Simulation summary

1. unpassivated, adsorbate-free Si(001) surface, 2×1, reaction Si2H6(g) → Si2H5* + H* (dissociative adsorption; Si2H5 goes to the Ge atom and H to the Si atom) at neighbouring atoms of two dimers in one row (bare Si and bare Ge), 2.36 nm² cell: transition-state theory on r²SCAN+rVV10 (remark: this method missed its lab check on barriers; a state with two lone dangling bonds may have a lower, spin-polarized form) base-10 logarithm of the rate constant (s⁻¹) at 800 °C, with the adsorbed state as the initial state 10.5, base-10 logarithm of the rate constant (s⁻¹) at 1000 °C, with the adsorbed state as the initial state 10.8
2. Si(001)-(2×1), bare except at the reaction site, reaction CH(CH3)2* → H* + C3H6(g) (β-hydride elimination; the group's β H atom goes to a surface Si atom that is two bonds from its site) at the two atoms of one dimer (Si-CH(CH3)2 and Si-H), 2.36 nm² cell: transition-state theory on r²SCAN+rVV10 (remark: not checked against measurements; a state with two lone dangling bonds may have a lower, spin-polarized form) log10[k(400 °C)/s⁻¹] 1.0, log10[k(600 °C)/s⁻¹] 3.9, log10[k(800 °C)/s⁻¹] 5.7, log10[k(1000 °C)/s⁻¹] 6.9
3. OH-terminated α-cristobalite SiO₂(101) with 4.9 OH nm⁻² as single silanols, reaction O-H* + TiI4 → O-TiI3* + HI (first ligand exchange), 1.63 nm² cell: transition-state theory on rev-vdW-DF2//r²SCAN+rVV10 (remark: r2SCAN+rVV10 missed its lab check on barriers) log_10 k(300 °C) for barrier crossing by the adsorbed reactant (k in s⁻¹) 7.6, log_10 k(400 °C) for barrier crossing by the adsorbed reactant (k in s⁻¹) 8.3
4. otherwise H-terminated 4H-SiC(0001), reaction CH3* + H* → CH4(g) (recombinative desorption) at two neighbouring top atoms (Si-CH3 and Si-H), 0.98 nm² cell: transition-state theory on r²SCAN+rVV10 (remark: this method missed its lab check on barriers; a spin crossing wasn't calculated) lg(k/s⁻¹) for passage through the transition state at 1100 °C 1.3, lg(k/s⁻¹) for passage through the transition state at 1350 °C 3.2, lg(k/s⁻¹) for passage through the transition state at 1600 °C 4.6
5. hydroxylated α-Al₂O₃(0001) with 15.3 bridging OH/nm², reaction (O)2AlMe* + H2O → (O)2Al(OH)* + CH4 (co-reactant's ligand exchange; following O-H* + AlMe3 → O-AlMe2* + CH4 and then O-H* + O-AlMe2* → (O)2AlMe* + CH4; the grafted Al is bonded to one Al, two O and one OH of the surface), 1.37 nm² cell: transition-state theory on rev-vdW-DF2//r²SCAN+rVV10 (remark: r2SCAN+rVV10 missed its lab check on barriers; a higher saddle may lie on the way) base-10 logarithm of the rate constant (s⁻¹) at 300 °C, with the adsorbed state as the initial state 1.5, base-10 logarithm of the rate constant (s⁻¹) at 400 °C, with the adsorbed state as the initial state 3.0
6. (0001)-oriented β-Si₃N₄ covered by NH₂ and NH species at respective areal densities of 6.0 and 6.0 per nm², etch step (*N)2(*NH)Ge(NH2) + HF(g) + H2O(g) → (*N)2(*NH)GeF + H2O(g) + NH3(g) (HF replacing NH2, with H2O as the proton's relay; Ge in place of the reacting Si atom), 1.50 nm² cell: transition-state theory on HSE06-D3(BJ)//r²SCAN+rVV10 with a CCSD(T) cluster correction (remark: r2SCAN+rVV10 missed its lab check on barriers) log10 of the forward rate constant (s⁻¹) at 25 °C, starting from the adsorbed reactant -4.3, log10 of the forward rate constant (s⁻¹) at 250 °C, starting from the adsorbed reactant 2.7, log10 of the forward rate constant (s⁻¹) at 600 °C, starting from the adsorbed reactant 6.5
7. otherwise H-terminated Si(001)-(2×1), reaction Cl* + H* → HCl(g) (recombinative desorption) at neighbouring atoms of two dimers in one row (Si-Cl and Sn-H), 2.36 nm² cell: transition-state theory on HSE06-D3(BJ)//r²SCAN+rVV10 with a ωB97M-V cluster correction (remark: r2SCAN+rVV10 missed its lab check on barriers; the products lie above the transition state; the saddle may be that of another motion) log10[k(400 °C)/s⁻¹] -3.4, log10[k(600 °C)/s⁻¹] 0.8, log10[k(800 °C)/s⁻¹] 3.3, log10[k(1000 °C)/s⁻¹] 5.1